First-principles data

Crystal, Symmetry, Case, Method, Remark, Result
chernovite-(Y) (yttrium orthoarsenate), -, (100)-oriented surface, "band alignment (HSE06, as a correction to r2SCAN)", -, "conduction-band discontinuity ΔEC with respect to GaAs (HSE06 hybrid functional) 1.06 eV; HSE06 VBO for holes coming from GaAs 3.77 eV; HSE06 barrier min(Φe, Φh) for injection from GaAs at the most stable surface 1.06 eV"
AZTS, I-42m, "(102)-oriented surface, against: GaAs", "band alignment (HSE06, as a correction to r2SCAN+rVV10)", -, conduction-band discontinuity ΔEC with respect to GaAs (HSE06 hybrid functional) -1.15 eV; HSE06 VBO for holes coming from GaAs 1.05 eV; lowest carrier injection barrier from GaAs calculated with the HSE06 hybrid functional -1.15 eV
K2PbCr2O8, R-3m, "(11-20) surface, against: GaAs", "band alignment (HSE06, as a correction to r2SCAN+rVV10)", the crystal distorts in a learned potential, conduction-band discontinuity ΔEC with respect to GaAs (HSE06 hybrid functional) -0.53 eV; HSE06 VBO for holes coming from GaAs 2.71 eV; lowest carrier injection barrier from GaAs calculated with the HSE06 hybrid functional -0.53 eV
zircon-type calcium chromate(VI), -, (100)-oriented surface, "band alignment (HSE06, as a correction to r2SCAN)", -, "conduction-band discontinuity ΔEC with respect to GaAs (HSE06 hybrid functional) -0.86 eV; HSE06 VBO for holes coming from GaAs 3.34 eV; HSE06 barrier min(Φe, Φh) for injection from GaAs at the most stable surface -0.86 eV"
O8 Sn1 Ti3, Cmmm, "(100)-oriented surface, against: GaAs", "band alignment (HSE06, as a correction to r2SCAN)", about 0.5 eV less on a face of like energy, "conduction-band discontinuity ΔEC with respect to GaAs (HSE06 hybrid functional) -0.77 eV; HSE06 barrier min(Φe, Φh) for injection from GaAs at the most stable surface -0.77 eV"
YVO4, I41/amd, (100) surface, "band alignment (HSE06, as a correction to r2SCAN)", -, "conduction-band discontinuity ΔEC with respect to GaAs (HSE06 hybrid functional) -0.17 eV; HSE06 VBO for holes coming from GaAs 3.40 eV; HSE06 barrier min(Φe, Φh) for injection from GaAs at the most stable surface -0.17 eV"
Ag1 Se2 Tb1, I41md, "(100)-oriented surface, atoms: as cut, against: GaAs", "band alignment (HSE06, as a correction to r2SCAN+rVV10)", 4f levels left out, conduction-band discontinuity ΔEC with respect to GaAs (HSE06 hybrid functional) 1.24 eV; HSE06 VBO for holes coming from GaAs -1.24 eV; lowest carrier injection barrier from GaAs calculated with the HSE06 hybrid functional -1.24 eV
orthorhombic neodymium orthochromite, -, "(100)-oriented surface, against: GaAs", "band alignment (HSE06, as a correction to r2SCAN+U+rVV10)", 4f levels left out, conduction-band discontinuity ΔEC with respect to GaAs (HSE06 hybrid functional) 1.79 eV; HSE06 VBO for holes coming from GaAs 1.17 eV; lowest carrier injection barrier from GaAs calculated with the HSE06 hybrid functional 1.17 eV
orthorhombic samarium orthochromite, -, (121)-oriented surface, "band alignment (HSE06, as a correction to r2SCAN)", 4f levels left out, "conduction-band discontinuity ΔEC with respect to GaAs (HSE06 hybrid functional) 1.76 eV; HSE06 VBO for holes coming from GaAs 1.30 eV; HSE06 barrier min(Φe, Φh) for injection from GaAs at the most stable surface 1.30 eV"
SrNi2(AsO4)2, R-3, (0001) surface, "band alignment (HSE06, as a correction to r2SCAN+U)", -, "conduction-band discontinuity ΔEC with respect to GaAs (HSE06 hybrid functional) 2.21 eV; HSE06 VBO for holes coming from GaAs 1.25 eV; HSE06 barrier min(Φe, Φh) for injection from GaAs at the most stable surface 1.25 eV"
Ag1 O8 Ta3, Ibam, (011)-oriented surface, "band alignment (HSE06, as a correction to r2SCAN)", about 1.1 eV more on a face of like energy, "conduction-band discontinuity ΔEC with respect to GaAs (HSE06 hybrid functional) -0.49 eV; HSE06 barrier min(Φe, Φh) for injection from GaAs at the most stable surface -0.49 eV"
As1 Ni1 O3, P1, (2-12)-oriented surface, "band alignment (HSE06, as a correction to r2SCAN+U)", from the mean of two faces 1.0 eV apart, "conduction-band discontinuity ΔEC with respect to GaAs (HSE06 hybrid functional) 0.55 eV; HSE06 VBO for holes coming from GaAs 2.26 eV; HSE06 barrier min(Φe, Φh) for injection from GaAs at the most stable surface 0.55 eV"
orthorhombic lead hafnium oxide, Pbam, (001)-oriented surface, "band alignment (HSE06, as a correction to r2SCAN)", -, "conduction-band discontinuity ΔEC with respect to GaAs (HSE06 hybrid functional) 2.62 eV; HSE06 VBO for holes coming from GaAs -0.06 eV; HSE06 barrier min(Φe, Φh) for injection from GaAs at the most stable surface -0.06 eV"
Al1 Ga1 O6 Te1, P42nm, "(110)-oriented surface, against: GaAs", "band alignment (HSE06, as a correction to r2SCAN+rVV10)", -, conduction-band discontinuity ΔEC with respect to GaAs (HSE06 hybrid functional) -1.67 eV; HSE06 VBO for holes coming from GaAs 4.02 eV; lowest carrier injection barrier from GaAs calculated with the HSE06 hybrid functional -1.67 eV
Mg2 S3 Zn1, Cc, "(010)-oriented surface, atoms: as cut, against: GaAs", "band alignment (HSE06, as a correction to r2SCAN+rVV10)", -, conduction-band discontinuity ΔEC with respect to GaAs (HSE06 hybrid functional) 1.81 eV; HSE06 VBO for holes coming from GaAs 0.90 eV; lowest carrier injection barrier from GaAs calculated with the HSE06 hybrid functional 0.90 eV
Cr2 O8 Pb1 Tl2, R-3m, "(11-20)-oriented surface, against: GaAs", "band alignment (HSE06, as a correction to r2SCAN+rVV10)", the crystal distorts in a learned potential, conduction-band discontinuity ΔEC with respect to GaAs (HSE06 hybrid functional) -0.69 eV; HSE06 VBO for holes coming from GaAs 2.18 eV; lowest carrier injection barrier from GaAs calculated with the HSE06 hybrid functional -0.69 eV